DFT results

## Rh(CO)/Rh(211)
rev-vdW-DF2 results
remark: this method missed its lab check
formation energy (reference phases: Rh(s), CH4(g), H2O(g), H2(g)): 1.02 eV